Computed values

Compound	Symmetry	Method	Result
CaNbO3	P-1	DFT (r2SCAN)	effective mass of holes at 10° to the a-axis 1.5 m0; m*_h (10° off [01−1]) 2.3 m0; m*_h (4° off [1−1−1]) 26 m0
ZnMnSe2O8	I-4m2	r2SCAN+U	effective mass of holes in the a–b plane 7.2 m0; hole mass parallel to the c-axis 7.0 m0
C8H11FeO5	P21/m	r2SCAN+rVV10	hole effective mass along the b axis 1.1 m0
BiNaH2F8	P-1	r2SCAN+rVV10	m*_h (10° off [1−10]) 5.0 m0; m*_h (9° off [110]) 13 m0
Tl4Dy3ScS8	R-3m	r2SCAN+rVV10	effective mass of holes in the a–b plane 0.63 m0; hole mass parallel to the c-axis 0.19 m0
NiCeRbSe3	Cmcm	r2SCAN+rVV10	a-axis hole effective mass 4.7 m0; hole mass parallel to the c-axis 11 m0; hole effective mass along the b axis 29 m0
LuSeO3Cl	Pnma	DFT (r2SCAN)	a-axis hole effective mass 2.2 m0; hole mass parallel to the c-axis 3.0 m0; hole effective mass along the b axis 7.8 m0
KTlCdBr6	P312	r2SCAN+rVV10	effective mass of holes in the a–b plane 3.0 m0; hole mass parallel to the c-axis 18 m0